First-principles data

| Formula | Symmetry | Functional | Result |
|---|---|---|---|
| SrLa2Co3O9 | P-1 | r2SCAN+U | volume 11.4 Å³ per atom |
| ZnNiTe3O8 | C2 | r2SCAN+U | mean electron mass 3.10 electron masses |
| BaGa2Br6 | R3 | r2SCAN+rVV10 | electron density of states mass 1.4 m_e; effective density of conduction states at 300 K 4.2e+19 per cm³; distance to the next conduction band 0.75 eV; hole mass 2.7 m_e; hole density of states mass 8.3 m_e; effective density of valence states at 300 K 6e+20 per cm³ |
| HfSn(BO3)2 | R-3 | DFT (r2SCAN) | field gradient Vzz (Hf) -3.65 ×10²¹ V/m²; field gradient's asymmetry (Hf) 0.00; quadrupole coupling size (Hf) 297 MHz; highest NQR line (Hf) 63.7 MHz; field gradient Vzz (Sn) -2.49 ×10²¹ V/m²; field gradient's asymmetry (Sn) 0.00 |
| Mg2Ag2Au3 | C2/m | DFT (r2SCAN) | absorption of a small sphere in water (400 to 700 nm) 23 μm²/μm³; absorption of a small sphere in water (700 to 1350 nm) 2.0 μm²/μm³ |
| AcAlPuO6 | P312 | DFT (r2SCAN) | sizes of spin moments (with spin-orbit coupling, Pu) 1.84 μB; net spin moment (with spin-orbit coupling) 1.81 μB per formula unit |
| K6PdAs2 | R-3m | r2SCAN+rVV10 | energy of formation -0.41 eV per atom |
| Sr2PtAlO6 | P-1 | DFT (r2SCAN) | resistivity times mean free path along worst axis 21.0 ×10⁻¹⁶ Ω m² |
| HfPd6Au5 | Cmmm | DFT (r2SCAN) | absorption of a small sphere in water (400 to 700 nm) 14 μm²/μm³; absorption of a small sphere in water (700 to 1350 nm) 5.2 μm²/μm³ |
| Ba4BiOTe | Cmcm | r2SCAN+rVV10 | nearest neighbours (Ba–O) 2.59 Å; nearest neighbours (Ba–Bi) 3.44 Å; nearest neighbours (Ba–Te) 3.67 Å |
| CsSmS2 | P63/mmc | r2SCAN+rVV10 | distance to the next valence band 0.00 eV |
| NaBa2CeF8 | I-4m2 | r2SCAN+U | electrons per atom (filled shells, Ba 5p) 5.9; band centre from the valence band top (filled shells, Ba 5p) -12.38 eV; electrons per atom (filled shells, Ce 5d) 0.9; band centre from the valence band top (filled shells, Ce 5d) -5.90 eV; electrons per atom (filled shells, Ce 4f) 1.2; band centre from the valence band top (filled shells, Ce 4f) -0.37 eV |